DFT results

MoSeTe, sheet, +2.4% biaxial strain in its plane; HSE06@PBE; conduction band minimum below the vacuum level: 3.80 eV
HfSeTe, nanosheet, under an in-plane biaxial strain of +2.4%; DFT-PBE; conduction band minimum below the vacuum level: 4.72 eV
ZrPtSe₂Te₂, nanosheet; DFT-r2SCAN (remark: doubtful); conduction band minimum below the vacuum level: 4.58 eV
HfZrS2Se2, sheet, +1% biaxial strain in its plane; WC; conduction band minimum below the vacuum level: 5.44 eV
SrGeO2, sheet; DFT-HSE06; conduction band minimum below the vacuum level: 0.97 eV
GaTe, nanosheet; DFT-r2SCAN; conduction band minimum below the vacuum level: 3.71 eV
PtS2, sheet; DFT-PBEsol; conduction band minimum below the vacuum level: 4.60 eV
Pt2SSe3, sheet, -2% biaxial strain in its plane; DFT (LDA) (remark: doubtful); conduction band minimum below the vacuum level: 4.11 eV
WSe2, sheet, +1% biaxial strain in its plane; rSCAN; conduction band minimum below the vacuum level: 3.90 eV
GeBiSbTe₄, nanosheet; DFT-HSE06 (remark: doubtful); conduction band minimum below the vacuum level: 4.13 eV
Bi3SbSe6, sheet, -1% uniaxial strain in its plane, at right angles to a shortest lattice vector; DFT-PBE; conduction band minimum below the vacuum level: 4.69 eV
InGaSSe, nanosheet; MS2 (remark: doubtful); conduction band minimum below the vacuum level: 4.49 eV
Sb2S3, sheet, +1% biaxial strain in its plane; PW91; conduction band minimum below the vacuum level: 4.86 eV
WS₂, nanosheet; MS2; conduction band minimum below the vacuum level: 3.88 eV
MoSSe, nanosheet; MS2; conduction band minimum below the vacuum level: 4.28 eV
GeCrTe3, sheet; HSEsol; conduction band minimum below the vacuum level: 4.41 eV